Q: What does DFT (PBEsol) give for NbV [Pm-3m] (on the lattice of NbW)?
A: The mean density of states in a window of roughly ±0.2 eV centred on E_F is 1.918 states/eV per atom, the ⟨v_F⟩ is 3.922 10⁵ m/s and the highest spin moment of any atom is 0.000 Bohr magnetons.

Q: What does DFT (PBEsol) give for CoNi3Si4 [R3] (-1% biaxial strain in the (0001) plane)?
A: The mean density of states in a window of roughly ±0.2 eV centred on E_F is 0.299 states/eV per atom.

Task: estimate the GFN1-xTB (tight binding) result for ordered Ga0.5Al0.5As0.5P0.5 [Cm, No. 8] (+1.5% uniaxial strain along [100]).
Answer: E_strain 1.411 meV atom⁻¹ and axial stress under uniaxial loading (tensile positive) 1.329 GPa

Task: estimate the DFT (PBEsol) result for ordered Ge0.25Si0.75 [Pmn21, No. 31] (-1.5% biaxial strain in the (010) plane).
Answer: E_strain 5.897 meV atom⁻¹ and average in-plane stress (tensile positive) -3.043 GPa

Q: What does DFT-LDA give for AgMg3 [P63/mmc, No. 194] (remark: doubtful: it includes the strain energy of another functional's geometry)?
A: The heat of formation is -0.13 eV/atom.

Q: What does PET-MAD-S 1.6 (machine-learned potential) give for TaSbO5 [Cmcm, No. 63] (at 4.5 GPa)?
A: The average volume per atom is 17.1 Å^3/atom.

Task: estimate the DFT (PBE) result for IrIn6Sn2O8 [Fm-3m, No. 225].
Answer: heat of formation -1.21 eV/atom

Q: What does vdW-DF-cx give for NaBiS2 [R-3m, No. 166]?
A: The average volume per atom is 24.2 Å^3/atom.